## Ag2CdSnTe4 (I-42m, tetragonal), point defect Zn_i
the study of a defect (r2SCAN, against HSE06's band edges) results
defect formation energy at mid-gap under the most favorable growth conditions: 1.42 eV
interstitial formation energy at mid-gap (elemental reference): 0.42 eV

## CdI2-type platinum(IV) oxide, point defect N_O
the study of a defect (r2SCAN+rVV10, against HSE06's band edges) results
defect formation energy at mid-gap under the most favorable growth conditions: 3.04 eV

## Ga2BiP (I-42d, tetragonal), point defect Al_i
the study of a defect (r2SCAN+rVV10, against HSE06's band edges) results
defect formation energy at mid-gap under the most favorable growth conditions: 2.85 eV
interstitial formation energy at mid-gap (elemental reference): 2.42 eV

## Bi3SbTe6 (P21/m), interstitial Cu
the study of a defect (r2SCAN+rVV10, against HSE06's band edges) results
defect formation energy at mid-gap under the most favorable growth conditions: 0.11 eV
interstitial formation energy at mid-gap (elemental reference): 0.11 eV

## La4Bi2O9 (P1, triclinic), point defect O_i
the study of a defect (r2SCAN, against HSE06's band edges) results
defect formation energy at mid-gap under the most favorable growth conditions: -1.13 eV
interstitial formation energy at mid-gap (elemental reference): -2.25 eV

## SrMg2O3 (Immm, orthorhombic), point defect Al_i
the study of a defect (r2SCAN, against HSE06's band edges) results
defect formation energy at mid-gap under the most favorable growth conditions: 2.99 eV
interstitial formation energy at mid-gap (elemental reference): 2.69 eV

## Cu2HgSiTeS3 (Cm, monoclinic), point defect Li_i
the study of a defect (r2SCAN, against HSE06's band edges) results
defect formation energy at mid-gap under the most favorable growth conditions: 0.82 eV
interstitial formation energy at mid-gap (elemental reference): -1.16 eV

## SiSeS (P21/c, monoclinic), point defect P_i
the study of a defect (r2SCAN+rVV10, against HSE06's band edges) results
defect formation energy at mid-gap under the most favorable growth conditions: 1.85 eV
interstitial formation energy at mid-gap (elemental reference): 1.85 eV

## wurtzite-derived zinc titanium nitride, point defect Li_Zn
the study of a defect (r2SCAN, against HSE06's band edges, with one trapped carrier's self-interaction removed) results
defect formation energy at mid-gap under the most favorable growth conditions: 1.73 eV

## ilmenite magnesium metatitanate, point defect La_Ti
the study of a defect (r2SCAN, against HSE06's band edges, with one trapped carrier's self-interaction removed) results
defect formation energy at mid-gap under the most favorable growth conditions: 2.78 eV

## CuZn2AlSe4 (I-42m), interstitial C
the study of a defect (r2SCAN, against HSE06's band edges) results
defect formation energy at mid-gap under the most favorable growth conditions: 4.89 eV
interstitial formation energy at mid-gap (elemental reference): 4.89 eV

## InAsS3 (Cmc21, orthorhombic), point defect Mg_i
the study of a defect (r2SCAN+rVV10, against HSE06's band edges) results
defect formation energy at mid-gap under the most favorable growth conditions: 1.22 eV
interstitial formation energy at mid-gap (elemental reference): -2.10 eV